Calculated properties

## trigonal LiNa3S4 in P-3m1, +2.4% biaxial strain in the (0001) plane, other dimensions held
LDA results
remark: doubtful
hole mass (harmonic mean over directions): 1.244 m_e